| compound | case | method | remark | C_Q (e²qQ/h) of ¹⁷O [MHz] |
|---|---|---|---|---|
| amorphous InGaZnO4 with a low mass density of 5.24 g cm⁻³ | O atom (bonded to 2 In, 1 Ga and 1 Zn at 1.87 to 2.39 Å), sample 6, generated by quenching, no defect introduced | LAK on r2SCAN geometries | such values missed their lab check; a learned potential made the glass | -3.48 |